First-principles data

Calculations on a neutral S monovacancy (next to 3 Ta) in WTaS4 (space group #187) (supercell size: 24 atoms, reference: pure elements) with MACE-MPA-0 (machine-learned potential) (remark: doubtful: it includes the strain energy of another functional's geometry) yield a formation energy of 2.25 eV.
With SCAN, we obtain for a neutral Ti monovacancy in Sr2TiO4 (strontium orthotitanate) (space group #69) (35-atom supercell, -2% in-plane biaxial strain, (110)-oriented in the ordered crystal's frame, pure-element reservoirs) (remark: doubtful: it includes the strain energy of another functional's geometry) a formation energy of 15.62 eV.
Calculations on a neutral W monovacancy (site 2 of 2) in W2MoReS8 (space group #25) (supercell size: 24 atoms, reference: pure elements) with r2SCAN (remark: doubtful: it includes the strain energy of another functional's geometry) yield a formation energy of 6.02 eV.
With PBEsol, we obtain for a neutral H interstitial in Cs5RbCl6 (space group P-3m1) (36-atom cell, from the pure elements) a formation energy of 2.24 eV.
Calculations on a neutral Ge-on-Sn antisite in SnSi2Ge3 (space group P3m1) (24-atom cell, from the pure elements) with MACE-MPA-0 (machine-learned potential) yield a formation energy of -0.20 eV.
Calculations on a neutral Cr antisite on the Fe site in CrFeB4 (space group #187) (supercell size: 24 atoms, reference: pure elements) with LDA (remark: doubtful: it includes the strain energy of another functional's geometry) yield a formation energy of -0.06 eV.
Calculations on a neutral Zn monovacancy (site 1 of 3) in MgCd3Zn4O8 (space group #8) (supercell size: 32 atoms, reference: pure elements) with PBEsol yield a formation energy of 5.65 eV.
With PBEsol, we obtain for a neutral Ru vacancy (site 2 of 3) in Ru3Ir5 (space group Amm2) (32-atom cell, Ir-rich) a formation energy of 1.93 eV.
With r2SCAN, we obtain for a neutral Zn interstitial in MgZnSn2O6 (space group R3) (40-atom cell, from the pure elements) a formation energy of 3.62 eV.
With PBEsol, we obtain for a neutral N monovacancy in ZrHfCN (space group #123) (supercell size: 32 atoms, reference: pure elements) a formation energy of 3.79 eV.
Calculations on a neutral Nb monovacancy (site 2 of 4) in Ta3Nb4VN8 (space group #8) (supercell size: 32 atoms, reference: pure elements) with SevenNet-0 (machine-learned potential) yield a formation energy of 2.03 eV.
With rev-vdW-DF2, we obtain for a neutral Si monovacancy in Ge3Si (space group #166) (32-atom simulation cell, Ge-rich chemical potentials) (remark: doubtful: it includes the strain energy of another functional's geometry) a formation energy of 1.83 eV.